Computed values

r²SCAN+rVV10 gives tetragonal ScAlSi in I4/mmm, No. 139 a density of states within about 0.2 eV of the Fermi level of 0.395 states/eV per atom.
r2SCAN gives trigonal Y$_{3}$Ag$_{2}$Al in P$\bar{3}$m1, No. 164 a density of states within about 0.2 eV of the Fermi level of 0.679 states/eV per atom, a Drude plasma energy (mean over directions) of 3.030 eV, a Drude plasma energy (in the basal plane) of 3.259 eV, a Drude plasma energy (along c) of 2.509 eV, a resistivity times mean free path, ρλ (mean over directions) of 20.49 10⁻¹⁶ Ω m² and a resistivity times mean free path, ρλ (in the basal plane) of 17.94 10⁻¹⁶ Ω m².
AM05 predicts that cubic Mn$_{3}$Pb in Pm$\bar{3}$m, No. 221 (remark: not the ground state) has a density of states within about 0.2 eV of the Fermi level of 1.414 states/eV per atom, a mean Fermi velocity of 2.413 10⁵ m/s, a spin polarisation near the Fermi level of -53.00 % and a largest spin moment on one atom of 3.627 μB.
HISS gives Y2Sb in P4/nmm a density of states within about 0.2 eV of the Fermi level of 0.628 states/eV per atom, a shear modulus (Hill average) of 42.48 GPa, a Young's modulus (Hill average) of 105.0 GPa, an elastic constant C11 of 106.8 GPa, an elastic constant C12 of 46.55 GPa and an elastic constant C13 of 32.89 GPa.
r²SCAN+D3(BJ)-ATM predicts that trigonal YHf$_{2}$N$_{3}$ in P$\bar{3}$m1, No. 164 (ε_[0001] = -1%, uniaxial) has a density of states within about 0.2 eV of the Fermi level of 0.237 states/eV per atom, an energy relative to the unstrained cell of 1.478 meV/atom and a uniaxial stress, positive in tension of -3.869 GPa.
r²SCAN+SOC predicts that monoclinic Ta$_{2}$W$_{2}$Ru in C2/m, No. 12 has a density of states within about 0.2 eV of the Fermi level of 0.688 states/eV per atom.
optB86b-vdW predicts that tetragonal CuGaZn in P4/nmm, No. 129 has a density of states within about 0.2 eV of the Fermi level of 0.330 states/eV per atom.
r2SCAN gives MgLaRhSi2 in I-4m2 a density of states within about 0.2 eV of the Fermi level of 0.386 states/eV per atom, a Drude plasma energy (along c) of 3.498 eV, a resistivity times mean free path, ρλ (mean over directions) of 21.01 10⁻¹⁶ Ω m², a resistivity times mean free path, ρλ (in the basal plane) of 22.18 10⁻¹⁶ Ω m² and a resistivity times mean free path, ρλ (along c) of 19.00 10⁻¹⁶ Ω m².